First-principles data

crystal & space group & system & functional & remark & result \\
\hline
ruthenium & P63/mmc & cleavage through a sheet of Be on Ru sites in the (0001) plane, 3.95 Be atoms/nm² (1 per 4 primitive surface cells), charge-neutral supercell, cleaved between atomic layers 2.13 Å apart & r²SCAN+rVV10 on r²SCAN geometries & not checked against measurements & change in rigid work of separation per Be atom relative to the pure crystal -0.96 eV; maximum traction under rigid separation (estimated at the r2SCAN peak-traction opening) 38.4 GPa; relative change in maximum cleavage stress with respect to the pristine crystal, estimated at the separation where the r²SCAN traction peaks -8.7 % \\
vapor-phase exchange reaction of InCl3 with SiH3N(CH3)2 yielding In(N(CH3)2)Cl2 and SiH3Cl & - & - & ωB97X-D3(BJ) & - & reaction entropy change ΔS at 298 K and a pressure of 1 bar -5.7 J/(mol K); ΣZPE(products) − ΣZPE(reactants) -1.4 kJ/mol \\